Calculated properties

We ran r²SCAN+D4 on the neutral point defect V_O (6-fold site) in BiAlSr₂O₆ in I4/m (30 atoms per supercell, pure elements as reference) and found that its formation energy E_f is 2.97 eV.

When the neutral point defect V_Al in Al₂MgBa₂As₄ in C2/m (36 atoms per supercell, pure elements as reference) is calculated with LDA (remark: doubtful: it includes the strain energy of another functional's geometry), the formation energy E_f is 2.01 eV.